Computed values

* ZnHfPtPd [F4̄3m, No. 216]: PBEsol lowest optical phonon at the zone centre (negative if imaginary) 99.10 cm⁻¹
* Ca₃NbO₄ [P2/c, No. 13], at the lattice parameters of Ca₃VO₄: PBEsol lowest optical phonon at the zone centre (negative if imaginary) -107.0 cm⁻¹